Calculated properties

## SrScAs (P4/nmm)
WC results
remark: doubtful: it relaxed to a cell whose proportions differ from the given one's by over 8%
ΔEf: -1.00 eV/atom

## ZrAu2Ga (I4/mmm)
r²SCAN+SOC results
ΔEf: -0.49 eV/atom

## HgPb3Sn2Te6 (C2/m)
r2SCAN results
ΔEf: -0.33 eV/atom

## ZrTi2Ru3 (P4/mmm)
HSE06 results
ΔEf: -0.93 eV/atom

## MgScIrSn (F-43m)
PBEsol results
ΔEf: -0.57 eV/atom

## Ba4Hg2BiAsSb2 (Pm)
r2SCAN results
ΔEf: -0.97 eV/atom

## Al5As3Bi2 (R3m)
r2SCAN results
ΔEf: -0.31 eV/atom

## NaMg2AlS4 (I-42m)
r²SCAN+D4 results
ΔEf: -1.57 eV/atom

## YLu3B4 (Cm)
PBEsol results
ΔEf: -0.43 eV/atom

## Ra2SeF2 (I4/mmm)
PBEsol results
ΔEf: -3.02 eV/atom

## SrGe2Br6 (C2/m)
SCAN results
remark: doubtful: it includes the strain energy of another functional's geometry
ΔEf: -1.28 eV/atom

## Sc6Ir3RuTl2 (I4mm)
SG4 results
ΔEf: -0.71 eV/atom

## Cd2Hg2SeTe3 (P3m1)
BEEF-vdW results
ΔEf: -0.24 eV/atom

## HfFeGa5 (P4/mmm)
r2SCAN results
ΔEf: -0.26 eV/atom

## Li2PbGeSe4 (I-42m)
r2SCAN results
ΔEf: -0.85 eV/atom

## MgSc2GeO6 (R3)
r²SCAN+D3(BJ)-ATM results
remark: doubtful: it includes the strain energy of another functional's geometry
ΔEf: -3.10 eV/atom

## Pb2ZnSSe2 (Imm2)
PBEsol results
ΔEf: -0.45 eV/atom

## Cd3Al3Sb3SO2 (Cm)
HSE06 results
ΔEf: -0.70 eV/atom

## CaMg6Y (P-6m2)
r2SCAN results
ΔEf: -0.07 eV/atom

## ordered In0.875Al0.125 (P-6m2)
PET-MAD-S 1.6 (machine-learned potential) results
ΔEf: 0.09 eV/atom

## 2H-vanadium ditelluride
LDA results
remark: doubtful: it includes the strain energy of another functional's geometry
ΔEf: -0.24 eV/atom

## V4AuGa (Cmmm)
HSE06 results
ΔEf: -0.09 eV/atom

## Ga5Al3As8 (R3m)
PBEsol results
ΔEf: -0.36 eV/atom

## LuScIn2N4 (R-3m)
PBEsol results
ΔEf: -0.91 eV/atom